First-principles data

Calculations on F_Se in Ge4Te3Se (R3m) with r2SCAN+rVV10 with HSE06 band edges yield a no. of unpaired electrons for defect charge 0 of 1, a no. of unpaired electrons for defect charge -1 of 0.00 and a no. of unpaired electrons for defect charge -3 of 0.00.

Calculations on Se vacancy in Ag2CdSiSe4 (I-42m) with r2SCAN+rVV10 with HSE06 band edges yield a no. of unpaired electrons for defect charge +2 of 0.00, a no. of unpaired electrons for defect charge 0 of 0.00 and a no. of unpaired electrons for defect charge -1 of 1.

With r2SCAN with HSE06 band edges, we obtain for H_i in Mg6SeS5 (C2/m) a no. of unpaired electrons for defect charge +1 of 0.00, a no. of unpaired electrons for defect charge 0 of 1 and a no. of unpaired electrons for defect charge -1 of 0.00.

Calculations on N on O's site in LiNbO3-type MgTiO3 (R3c) with r2SCAN with HSE06 band edges yield a no. of unpaired electrons for defect charge +3 of 0.00, a no. of unpaired electrons for defect charge +2 of 1, a no. of unpaired electrons for defect charge +1 of 0.00, a no. of unpaired electrons for defect charge 0 of 1 and a no. of unpaired electrons for defect charge -1 of 0.00.